Li4Ti2PbSiO10 (#115), in the Li4Ti2SiGeO10 lattice
functional: WC
directionally averaged hole effective mass (harmonic mean): 1.504 m_0

LaCrNi2Tl6 (#59)
functional: PBE
formation energy per atom: 0.09 eV/atom

Ge2PBr, sheet, +2.4% biaxial strain in its plane
functional: PBE
average nearest-neighbour interatomic distance: 2.507 Å
thickness t measured between outermost atomic centres: 8.548 Å
minimum distance from Ge to its nearest neighbors: 2.426 Å
longest Ge bond length in the first coordination shell: 3.012 Å

Mg3CdO4 (#221), in the Mg3ZnO4 lattice
functional: HSEsol
theoretical energy band gap: 2.96 eV

NiSe (#216)
functional: PBEsol
average DOS within approximately ±0.2 eV of the Fermi level: 0.962 states/eV per atom
Fermi-surface average of v_F: 5.495 10⁵ m/s

GeSiO4 (#69), at a pressure of 3 GPa
functional: rigid-ion Morse (force field)
volume: 19.1 Å3/atom

LaH2F (#191), +2% [11-20] uniaxial strain
functional: PBE
relative permittivity ε_r (electronic contribution, averaged over directions): 3.832

In2PI (#166), at a pressure of 4.5 GPa
functional: PBE
volume: 26.0 Å3/atom